First-principles data

* Na2CdGeSe2S2 (C2): vdW-DF3-opt1 reciprocal of the direction-averaged inverse hole effective mass 0.776 m_e, enthalpy of mixing ΔH_mix from the I-42m end members Na2CdGeSe4 and Na2CdGeS4 4.100 meV per atom
* TlMgZnBO3Br2 (R3): r2SCAN reciprocal of the direction-averaged inverse hole effective mass 2.643 m_e